Relaxed structures from a DFT study of Sb on As's site at the perfect screw dislocation in GaAs (F-43m)

They can include metastable forms and reference structures, such as a clean host or a free molecule. Learned potentials proposed many of the starting structures, and made any amorphous part.

The defect in the dipole's cell (As287Ga288Sb, charge -1, net moment 1 μB), relaxed in r2SCAN:
576
Lattice="21.2493 -19.6576 2.0034 20.655 19.6576 -2.0062 0 0 16.0337" pbc="T T T"
Ga 30.107 10.241 -0.962
Ga 13.837 6.882 -0.682
As 13.843 9.337 -0.75
As 27.775 9.474 -0.747
As 25.465 6.184 -0.558
Ga 16.155 10.174 -0.598
Ga 23.123 10.263 -0.563
As 16.154 12.63 -0.562
Ga 25.43 13.564 -0.585
As 18.509 6.12 -0.507
Ga 20.818 6.963 -0.486
As 20.81 9.419 -0.528
As 23.115 12.719 -0.502
Ga 18.462 13.473 -0.471
Ga 18.536 3.666 -0.365
As 18.439 15.927 -0.324
Ga 20.739 16.782 -0.29
Ga 40.733 0.401 0.026
As 20.656 19.231 -0.026
Ga 5.753 0.48 0.109
As 25.697 -3.655 0.386
Ga 14.125 -2.957 0.382
Ga 29.878 0.64 0.383
As 5.684 2.925 0.386
Ga 36 3.63 0.44
Ga 28.013 -2.809 0.468
As 33.697 2.77 0.624
Ga 7.993 3.731 0.624
As 11.855 -3.875 0.715
As 7.999 6.188 0.731
As 30.402 -6.953 0.837
Ga 11.814 -6.29 0.783
Ga 31.285 6.968 0.916
As 10.336 9.399 0.98
As 31.292 9.423 0.994
As 9.462 -6.963 1.132
Ga 10.329 6.939 1.057
Ga 32.718 -6.175 1.206
As 28.933 6.286 1.237
Ga 12.669 10.162 1.21
As 32.704 -3.698 1.301
As 12.728 2.782 1.319
Ga 28.937 3.872 1.331
Ga 26.615 10.292 1.301
As 15.018 6.086 1.369
As 17.325 9.376 1.424
As 24.297 9.459 1.426
As 26.618 12.751 1.372
Ga 14.984 13.446 1.429
Ga 7.046 -2.763 1.532
Ga 15.031 3.626 1.512
As 21.991 6.157 1.526
Ga 17.331 6.918 1.473
Ga 24.301 7.003 1.454
Ga 19.637 10.216 1.477
As 19.627 12.671 1.527
Ga 21.937 13.515 1.527
As 4.741 -3.636 1.591
Ga 35.032 -2.932 1.578
As 26.657 2.912 1.59
As 10.704 -0.561 1.658
As 19.711 2.85 1.676
Ga 22.01 3.701 1.665
As 21.903 15.967 1.684
As 34.917 -0.484 1.921
Ga 12.947 0.362 1.897
Ga 26.572 0.44 1.914
As 17.518 -0.458 2.004
As 24.313 -0.397 1.992
Ga 2.274 0.439 2.01
Ga 19.801 0.402 1.958
Ga 37.236 0.374 2.015
As 6.932 -0.328 2.071
As 20.01 -16.807 2.294
Ga 22.314 -15.954 2.308
As 22.195 -3.693 2.289
Ga 17.574 -2.908 2.271
Ga 24.494 -2.837 2.325
As 22.286 -13.499 2.446
As 19.924 -6.989 2.445
Ga 22.232 -6.145 2.447
As 15.278 -3.759 2.4
As 37.177 2.815 2.393
Ga 4.536 3.729 2.408
Ga 17.635 -12.736 2.495
Ga 24.598 -12.662 2.518
As 17.625 -10.281 2.548
As 24.594 -10.203 2.547
Ga 19.938 -9.443 2.495
Ga 15.285 -6.208 2.538
As 15.32 -13.57 2.599
As 26.909 -6.901 2.604
As 29.262 -3.624 2.609
Ga 10.622 -2.899 2.638
Ga 26.906 -9.357 2.678
As 9.174 3.042 2.698
Ga 12.97 -9.473 2.764
As 12.976 -7.029 2.778
Ga 29.241 -6.097 2.781
Ga 32.48 3.658 2.763
As 32.477 6.119 2.847
Ga 9.04 0.636 3.001
Ga 29.992 0.642 2.953
As 11.523 6.111 3.126
Ga 30.111 10.268 3.051
As 33.926 -7.047 3.203
Ga 8.293 -6.084 3.201
Ga 11.529 3.643 3.22
As 30.127 3.044 3.281
Ga 13.843 6.911 3.331
Ga 27.77 7.037 3.293
As 13.837 9.371 3.264
As 27.78 9.487 3.283
As 8.317 -3.615 3.375
Ga 31.56 -2.915 3.352
Ga 16.154 10.186 3.41
Ga 23.122 10.257 3.447
As 16.149 12.643 3.446
Ga 25.43 13.557 3.418
As 18.506 6.113 3.501
As 25.462 6.196 3.455
Ga 20.815 6.958 3.52
As 20.809 9.414 3.48
As 23.116 12.711 3.505
Ga 18.46 13.482 3.539
As 36.223 -3.756 3.566
As 16.224 2.809 3.575
Ga 18.529 3.656 3.645
Ga 25.479 3.74 3.574
Ga 38.525 -2.908 3.698
Ga 3.55 -2.832 3.656
As 23.177 2.892 3.692
As 18.433 15.937 3.687
Ga 20.736 16.79 3.723
As 27.886 -0.329 3.891
Ga 16.289 0.368 3.943
As 13.985 -0.487 4.012
As 38.466 -0.456 3.956
As 3.387 -0.393 3.99
As 20.943 -0.423 4
Ga 23.213 0.442 3.975
Ga 40.756 0.401 4.01
As 20.651 19.239 3.998
Ga 5.657 0.434 4.075
Ga 33.898 0.377 4.056
As 23.48 -16.77 4.29
Ga 18.834 -15.999 4.333
As 18.735 -3.727 4.295
Ga 21.032 -2.872 4.263
As 31.66 -0.562 4.303
Ga 18.76 -6.18 4.442
As 25.688 -3.637 4.392
Ga 14.082 -2.928 4.38
Ga 27.989 -2.767 4.448
As 5.716 2.905 4.39
As 18.806 -13.542 4.478
As 25.762 -13.473 4.53
Ga 21.118 -12.699 4.461
As 21.108 -10.242 4.501
Ga 23.422 -9.4 4.536
As 16.453 -7.02 4.533
As 23.412 -6.942 4.476
Ga 35.989 3.636 4.461
Ga 14.149 -12.751 4.65
Ga 16.459 -9.472 4.569
Ga 25.725 -6.097 4.565
Ga 28.073 -12.645 4.703
As 14.146 -10.301 4.723
As 28.074 -10.194 4.707
As 11.755 -3.664 4.693
As 33.683 2.79 4.654
Ga 8.008 3.83 4.678
As 30.412 -6.968 4.848
Ga 11.769 -6.137 4.776
As 7.988 6.255 4.753
Ga 30.404 -9.425 4.933
Ga 31.278 6.956 4.918
As 10.34 9.407 4.989
As 31.287 9.415 4.996
As 9.456 -6.929 5.149
Ga 10.337 6.946 5.067
Ga 32.764 -6.299 5.194
Ga 12.667 10.175 5.247
As 32.806 -3.881 5.27
As 12.726 2.737 5.336
As 28.954 6.186 5.251
Ga 26.603 10.31 5.312
Ga 28.944 3.725 5.371
As 15.017 6.07 5.371
As 17.326 9.375 5.428
As 24.293 9.457 5.438
As 26.607 12.76 5.387
Ga 14.984 13.442 5.449
Ga 7.068 -2.8 5.518
Ga 9.07 0.517 5.542
Ga 15.023 3.606 5.522
As 21.983 6.159 5.536
Ga 17.327 6.915 5.48
Ga 24.292 7 5.467
Ga 19.639 10.217 5.483
As 19.634 12.674 5.532
Ga 21.946 13.521 5.533
As 4.752 -3.651 5.592
Ga 35.076 -2.956 5.586
As 26.634 2.931 5.595
As 19.704 2.85 5.685
Ga 22.005 3.705 5.673
As 21.921 15.976 5.687
As 35.138 -0.506 5.93
Ga 26.716 0.489 5.867
As 17.483 -0.46 5.974
As 6.855 -0.382 6.011
As 24.419 -0.378 5.988
Ga 12.824 0.302 6.017
Ga 19.762 0.399 5.951
Ga 37.381 0.377 6.018
Ga 2.294 0.436 6.056
As 20.012 -16.809 6.301
Ga 22.316 -15.961 6.315
As 22.205 -3.682 6.304
Ga 17.551 -2.908 6.269
Ga 24.506 -2.821 6.341
As 15.254 -3.755 6.389
As 37.198 2.811 6.393
Ga 4.545 3.721 6.39
As 22.29 -13.506 6.454
Ga 17.633 -12.732 6.507
Ga 24.603 -12.666 6.53
Ga 19.938 -9.438 6.506
As 19.927 -6.982 6.457
Ga 15.273 -6.205 6.536
Ga 22.238 -6.138 6.458
As 15.318 -13.565 6.617
As 17.625 -10.276 6.56
As 24.591 -10.21 6.556
As 26.9 -6.928 6.608
As 29.222 -3.654 6.584
As 9.17 2.83 6.628
Ga 12.96 -9.464 6.744
Ga 26.909 -9.386 6.685
As 12.956 -7.012 6.734
Ga 29.22 -6.113 6.779
Ga 10.63 -2.927 6.826
Ga 32.43 3.65 6.794
As 31.641 -0.585 6.897
As 10.72 -0.515 6.934
As 32.458 6.114 6.858
As 11.508 6.079 7.129
Ga 30.105 10.254 7.057
Ga 8.277 -6.073 7.226
Ga 31.561 -3.014 7.153
Ga 11.474 3.605 7.186
As 33.918 -7.029 7.26
As 30.117 2.887 7.34
Ga 13.835 6.873 7.333
Ga 27.767 7.036 7.264
As 13.845 9.33 7.264
As 27.774 9.481 7.274
As 8.294 -3.618 7.417
Ga 16.154 10.172 7.418
Ga 25.434 13.571 7.436
As 18.506 6.119 7.511
As 25.462 6.187 7.461
Ga 20.814 6.963 7.532
As 20.809 9.42 7.491
Ga 23.123 10.265 7.456
As 16.155 12.63 7.454
As 23.118 12.722 7.517
Ga 18.464 13.473 7.545
As 36.221 -3.762 7.599
As 16.228 2.806 7.591
Ga 25.477 3.732 7.609
Ga 38.52 -2.91 7.718
Ga 3.574 -2.824 7.661
As 23.171 2.89 7.698
Ga 18.524 3.664 7.654
As 18.444 15.927 7.692
Ga 20.745 16.783 7.724
Ga 33.801 0.33 7.852
Ga 23.218 0.439 7.945
As 14.125 -0.497 8.024
As 38.462 -0.462 8.012
As 3.514 -0.38 8.005
As 20.925 -0.42 7.991
As 27.77 -0.389 7.954
Ga 16.374 0.363 7.968
Ga 40.743 0.401 8.04
As 20.676 19.232 7.982
Ga 5.832 0.473 8.138
As 23.483 -16.77 8.302
Ga 18.842 -15.99 8.341
As 18.718 -3.721 8.299
Ga 21.017 -2.869 8.266
Ga 29.974 0.568 8.292
Ga 18.748 -6.175 8.448
As 25.695 -3.657 8.402
Ga 14.096 -2.938 8.399
As 5.701 2.914 8.402
As 18.811 -13.538 8.484
As 25.77 -13.479 8.541
Ga 21.121 -12.698 8.466
As 21.109 -10.243 8.508
Ga 23.422 -9.404 8.545
As 16.437 -7.012 8.54
As 23.41 -6.949 8.485
Ga 28.006 -2.809 8.479
Ga 35.979 3.608 8.452
Ga 16.446 -9.468 8.577
Ga 25.723 -6.111 8.572
As 33.67 2.735 8.626
Ga 8.028 3.661 8.628
Ga 14.131 -12.742 8.659
Ga 28.08 -12.642 8.746
As 14.124 -10.28 8.726
As 28.079 -10.189 8.732
As 11.822 -3.829 8.746
As 8.016 6.138 8.749
Ga 11.808 -6.244 8.798
Ga 30.412 -9.418 8.944
As 30.405 -6.953 8.851
Ga 31.284 6.964 8.931
As 10.336 9.389 8.994
As 31.29 9.42 9.007
Ga 10.333 6.924 9.07
As 9.461 -6.951 9.151
Ga 32.716 -6.159 9.205
As 28.937 6.262 9.243
Ga 12.668 10.158 9.218
As 32.708 -3.676 9.288
As 12.707 2.751 9.335
Ga 28.949 3.841 9.323
Ga 26.61 10.287 9.321
As 15.01 6.075 9.385
As 17.321 9.372 9.441
As 24.292 9.455 9.445
As 26.612 12.743 9.393
Ga 14.981 13.446 9.443
Ga 15.005 3.61 9.527
As 21.985 6.154 9.544
Ga 17.322 6.913 9.49
Ga 24.296 7 9.472
Ga 19.633 10.214 9.494
As 19.624 12.67 9.545
Ga 21.934 13.515 9.544
As 4.758 -3.629 9.614
Ga 35.038 -2.928 9.593
Ga 7.069 -2.749 9.566
As 26.662 2.908 9.6
As 19.701 2.847 9.694
Ga 22.002 3.698 9.684
As 21.902 15.967 9.702
As 10.648 -0.618 9.829
As 34.911 -0.481 9.903
Ga 12.869 0.317 9.936
Ga 26.606 0.437 9.916
As 17.486 -0.457 10.031
As 24.337 -0.395 9.999
Ga 2.301 0.435 10.017
Ga 19.776 0.399 9.981
Ga 37.233 0.375 10.011
As 6.993 -0.318 10.14
As 20.013 -16.808 10.311
Ga 22.319 -15.956 10.326
As 22.194 -3.693 10.303
Ga 17.559 -2.906 10.291
Ga 24.494 -2.836 10.34
As 15.26 -3.75 10.417
As 37.171 2.813 10.405
Ga 4.548 3.722 10.424
As 22.288 -13.501 10.462
Ga 17.625 -12.744 10.511
Ga 24.601 -12.668 10.535
Ga 19.932 -9.445 10.509
As 19.92 -6.99 10.458
Ga 22.229 -6.146 10.461
As 15.308 -13.584 10.612
As 17.619 -10.286 10.561
As 24.595 -10.208 10.563
As 26.91 -6.909 10.62
Ga 15.275 -6.2 10.558
As 29.265 -3.635 10.616
Ga 26.908 -9.366 10.695
Ga 10.626 -2.879 10.747
Ga 12.965 -9.465 10.78
As 12.964 -7.018 10.792
Ga 29.24 -6.105 10.796
As 9.177 2.99 10.754
Ga 32.475 3.641 10.769
Ga 30.023 0.617 10.868
As 32.475 6.106 10.86
As 11.522 6.1 11.146
Ga 30.11 10.251 11.067
As 33.924 -7.049 11.202
Ga 8.283 -6.092 11.224
Ga 9.121 0.594 11.217
Ga 11.519 3.629 11.232
Ga 31.569 -2.935 11.34
As 30.128 3.012 11.279
Ga 13.838 6.908 11.346
Ga 27.775 7.018 11.301
As 13.832 9.371 11.279
As 27.78 9.47 11.296
As 8.312 -3.635 11.414
Ga 16.15 10.185 11.426
Ga 25.423 13.552 11.434
As 18.498 6.107 11.518
As 25.463 6.189 11.469
Ga 20.809 6.954 11.538
As 20.804 9.41 11.497
Ga 23.117 10.253 11.464
As 16.143 12.642 11.462
As 23.11 12.707 11.523
As 36.221 -3.755 11.583
As 16.208 2.799 11.593
Ga 25.483 3.734 11.584
Ga 18.454 13.482 11.555
Ga 38.524 -2.908 11.711
Ga 3.55 -2.832 11.67
As 23.18 2.888 11.705
Ga 18.515 3.65 11.662
As 18.425 15.937 11.704
Ga 20.728 16.79 11.737
As 27.924 -0.333 11.893
As 38.47 -0.455 11.952
As 3.387 -0.394 12.012
As 20.951 -0.425 12.008
Ga 16.258 0.358 11.985
Ga 23.226 0.439 11.981
Ga 33.925 0.374 12.048
Ga 40.759 0.401 12.01
As 20.631 19.238 12.01
As 13.942 -0.493 12.074
Ga 5.66 0.431 12.096
As 31.688 -0.577 12.196
As 23.49 -16.774 12.304
Ga 18.829 -16 12.346
As 18.736 -3.729 12.307
Ga 21.033 -2.874 12.278
As 25.693 -3.64 12.405
Ga 14.08 -2.931 12.416
As 5.714 2.903 12.417
As 18.802 -13.544 12.492
As 25.766 -13.48 12.545
Ga 21.115 -12.7 12.474
As 21.105 -10.243 12.514
Ga 23.42 -9.403 12.549
As 16.452 -7.023 12.545
As 23.41 -6.944 12.489
Ga 18.76 -6.181 12.457
Ga 27.997 -2.774 12.454
Ga 35.985 3.631 12.478
Ga 16.456 -9.476 12.583
Ga 25.724 -6.101 12.577
Ga 14.145 -12.759 12.663
Ga 28.082 -12.665 12.71
As 14.144 -10.308 12.733
As 28.077 -10.21 12.719
As 33.678 2.782 12.668
Ga 8.003 3.833 12.699
Ga 11.769 -6.169 12.816
As 11.764 -3.707 12.754
As 7.986 6.256 12.775
Ga 30.403 -9.433 12.946
As 30.41 -6.977 12.864
Ga 31.281 6.942 12.932
As 10.338 9.408 13.007
As 31.288 9.401 13.012
Ga 10.335 6.948 13.081
As 9.451 -6.949 13.166
Ga 32.768 -6.317 13.198
As 32.811 -3.905 13.267
As 28.958 6.17 13.262
Ga 12.665 10.176 13.264
Ga 26.601 10.296 13.324
As 12.709 2.726 13.374
Ga 28.949 3.707 13.381
As 15.009 6.065 13.39
As 17.321 9.37 13.444
As 26.599 12.745 13.401
Ga 7.056 -2.816 13.53
Ga 15.017 3.596 13.544
Ga 17.322 6.909 13.498
Ga 24.293 6.994 13.481
As 24.29 9.45 13.453
Ga 19.634 10.213 13.5
As 19.627 12.671 13.548
Ga 14.979 13.442 13.466
Ga 21.939 13.518 13.549
As 4.739 -3.655 13.614
Ga 35.074 -2.952 13.605
As 26.636 2.926 13.607
As 21.983 6.156 13.551
As 19.707 2.848 13.698
Ga 22.008 3.702 13.686
As 21.908 15.973 13.703
Ga 9.001 0.579 13.758
As 35.159 -0.496 13.941
Ga 26.735 0.486 13.868
As 17.502 -0.467 13.985
As 24.434 -0.38 13.995
Ga 19.777 0.398 13.961
Ga 37.4 0.377 14.021
As 6.803 -0.398 14.068
Ga 12.84 0.312 14.125
Ga 2.269 0.438 14.064
As 20.012 -16.81 14.312
Ga 22.315 -15.963 14.325
As 22.211 -3.684 14.317
Ga 17.565 -2.913 14.288
As 15.27 -3.768 14.406
Ga 24.512 -2.823 14.355
As 37.201 2.812 14.408
Ga 4.533 3.728 14.406
As 22.287 -13.508 14.467
Ga 17.632 -12.736 14.522
Ga 24.599 -12.669 14.541
Ga 19.939 -9.44 14.521
As 19.93 -6.984 14.471
Ga 22.24 -6.139 14.472
As 15.316 -13.569 14.631
As 17.625 -10.28 14.574
As 24.584 -10.216 14.569
As 26.886 -6.943 14.621
Ga 15.281 -6.218 14.555
As 29.204 -3.69 14.604
Ga 26.901 -9.397 14.692
As 9.157 2.892 14.696
Ga 12.965 -9.489 14.763
As 12.968 -7.042 14.758
Ga 29.203 -6.14 14.795
Ga 32.432 3.645 14.823
Ga 10.614 -3.015 14.865
Sb 31.612 -0.571 14.913
As 32.458 6.11 14.878
As 10.686 -0.586 15.103
Ga 8.27 -6.104 15.237
Ga 31.555 -3.143 15.179
Ga 11.478 3.631 15.219
As 11.506 6.096 15.151
As 33.913 -7.029 15.279
Ga 27.769 7.029 15.276
As 8.272 -3.65 15.432
As 30.101 2.92 15.387
As 36.215 -3.761 15.618
As 16.239 2.81 15.608
Ga 25.481 3.729 15.624
Ga 38.515 -2.908 15.737
Ga 3.556 -2.825 15.675
As 23.176 2.889 15.711
Ga 33.889 0.38 15.906
As 38.452 -0.46 16.033
As 3.457 -0.381 16.024
As 20.94 -0.422 16
As 27.732 -0.388 15.993
Ga 16.421 0.373 15.978
Ga 23.23 0.438 15.953
As 14.18 -0.511 16.052
As 23.474 -16.768 16.316
As 18.73 -3.726 16.315
Ga 21.028 -2.87 16.282
Ga 18.843 -15.989 16.354
As 18.812 -13.537 16.5
Ga 21.123 -12.697 16.48
As 21.11 -10.243 16.524
As 23.409 -6.949 16.502
Ga 18.757 -6.18 16.465
As 25.763 -13.472 16.555
Ga 16.451 -9.475 16.594
Ga 23.422 -9.404 16.56
As 16.447 -7.021 16.556
Ga 25.722 -6.11 16.587
Ga 14.134 -12.75 16.678
As 14.13 -10.292 16.747
As 28.073 -10.177 16.744
Ga 28.067 -12.623 16.755
Ga 30.409 -9.416 16.961
